Simulation summary

1. B2NP (R3m), (11-20) surface, 4.3 Å film: PBEsol surface energy 1.12 J/m²